Computed values

Q: What does r²SCAN+rVV10 shifted to the HSE06 gap give for rhombohedral K3Tb3ThSe8 (R-3m, rhombohedral)?
A: The refractive index at 589 nm (across c) is 2.52 and the refractive index at 589 nm (along c) is 2.29.

Q: What does r²SCAN shifted to the HSE06 gap give for monoclinic K2PO4 (P2_1/c, monoclinic)?
A: The refractive index at 589 nm (at 5° from c) is 1.53, the refractive index at 589 nm (along b) is 1.55 and the refractive index at 589 nm (nearly perpendicular to the bc plane) is 1.60.

Task: estimate the r²SCAN+rVV10 shifted to the HSE06 gap result for Ag3Br2Cl3 (Cm).
Answer: refractive index at 589 nm (at 31° from a) 0.54, refractive index at 589 nm (at 32° from c) 0.76 and refractive index at 589 nm (along b) 1.91

Task: estimate the r²SCAN shifted to the HSE06 gap with spin–orbit coupling result for monoclinic Na2BiInO4 (P2/m, monoclinic).
Answer: refractive index at 589 nm (perpendicular to the ab plane) 2.16, refractive index at 589 nm (along b) 2.30 and refractive index at 589 nm (along a) 2.37

Task: estimate the r²SCAN shifted to the HSE06 gap result for rhombohedral K5AlGe8 (R-3m, rhombohedral).
Answer: refractive index at 589 nm (across c) 3.79 and refractive index at 589 nm (along c) 4.84

Task: estimate the r²SCAN shifted to the HSE06 gap with spin–orbit coupling result for YBiSn2O7 (Imma).
Answer: refractive index at 589 nm (along a) 2.20, refractive index at 589 nm (along b) 2.22 and refractive index at 589 nm (along c) 2.22

Task: estimate the r²SCAN+rVV10 shifted to the HSE06 gap result for orthorhombic ZrP2Se7 (Fddd, orthorhombic).
Answer: refractive index at 589 nm (along a) 3.05, refractive index at 589 nm (along b) 3.15 and refractive index at 589 nm (along c) 3.35

Task: estimate the r²SCAN shifted to the HSE06 gap with spin–orbit coupling result for UO2F2 (R-3m).
Answer: refractive index at 589 nm (across c) 1.59 and refractive index at 589 nm (along c) 1.89